{"formula": "Sc4BiAs2", "sg": "P21/m", "case": "neutral Bi vacancy, 28-atom cell", "xc": "optB86b-vdW", "D(E) averaged from about 0.4 eV below to about 0.4 eV above E_F [states/eV per atom]": 0.760}
{"formula": "Sc3RhNi2Si3", "sg": "Amm2", "xc": "LAK", "D(E) averaged from about 0.4 eV below to about 0.4 eV above E_F [states/eV per atom]": 0.460}
{"formula": "FePt3", "sg": "P4/mmm", "case": "antimony substituting for iron, sublattice concentration 1/8", "xc": "PBEsol", "D(E) averaged from about 0.4 eV below to about 0.4 eV above E_F [states/eV per atom]": 0.913, "spin polarization around the Fermi energy [%]": -4.39, "net spin magnetic moment per cell [μB]": 4.825, "largest local magnetic moment (spin contribution) [μB]": 3.341}
{"formula": "Ti2NbAl9", "sg": "I4/mmm", "case": "Hf substituting for Ti, 1 in 8", "xc": "HSE06", "D(E) averaged from about 0.4 eV below to about 0.4 eV above E_F [states/eV per atom]": 0.261}